r2SCAN gives an In atom (bonded to 5 O; 2.86 Å from the defect) at an O vacancy (charge +2; the missing O was bonded to 1 In, 1 Ga and 2 Zn; nearest metals Zn at 2.0 Å, Ga at 2.1 Å, Zn at 2.1 Å, In at 2.9 Å and Zn at 3.1 Å) in InGaZnO4 (amorphous, low density, 4.75 g/cm³) (remark: not checked against measurements; a learned potential made the glass; without the cell's charged background, about 0.2 eV higher per unit of positive charge; with the core hole its sign may differ) an initial-state In 1s core-level shift (CLS) from the mean In binding energy in the defect-free film of 0.33 eV and an initial-state In 1s core-level binding energy shift relative to the same atom in the defect-free structure of 0.21 eV.